| Formula | Symmetry | Method | Result |
|---|---|---|---|
| monoclinic Rb₃Pb₂US₆ (rubidium lead uranium sulfide) | No. 12 | r2SCAN+rVV10 | J_s 0.034 T |
| orthorhombic SrMgGe (strontium magnesium germanide) | No. 62 | r2SCAN meta-GGA | elastic tensor component C11 103 GPa; elastic tensor component C12 16.8 GPa; elastic tensor component C13 20.3 GPa; elastic tensor component C22 103 GPa; elastic tensor component C23 34.1 GPa; elastic tensor component C33 56.7 GPa |
| orthorhombic Sc₄SeBr₆ | No. 55 | r2SCAN+rVV10 | calculated band-gap energy 0.00 eV |
| C16H15N3O4 | P-1 | HSE06 hybrid DFT | calculated band-gap energy 3.26 eV |